Computed values

## gas-phase reaction BMe2 → BMe + Me
a collision-limit estimate on r2SCAN-D4//PBE0-D3(BJ) results
remark: not checked against measurements
log10 of an upper bound on the high-pressure rate constant in s⁻¹ at 200 °C: -20.3
log10 of an upper bound on the high-pressure rate constant in s⁻¹ at 300 °C: -13.8
log10 of an upper bound on the high-pressure rate constant in s⁻¹ at 400 °C: -9.3

## amorphous Al2O3 with 7.2 OH per nm², carrying the product of O-H* + WF6 → O-WF5* + HF, reaction WF5* + H2 → WHF4* + HF, 1.11 nm² cell, gas at 10 Pa
transition-state theory on rev-vdW-DF2//r2SCAN+rVV10 results
remark: not checked against measurements; one patch of a glass that a learned potential made; the precursor's own reaction is doubtful; the slab has a lower form
Arrhenius activation energy of the reaction from the adsorbed state at 250 °C: 1.69 eV
log10 of the rate constant from the adsorbed state in s⁻¹ at 250 °C: -5.3
log10(k_−1/s⁻¹) for the reverse step at 250 °C: 5.6
k_B T² d ln k_des/dT for the gaseous product at 250 °C: 0.74 eV
lg(k_des/s⁻¹) for gaseous product desorption, T = 250 °C: 8.7
log10 of the reaction probability per impingement at T = 250 °C: -18.9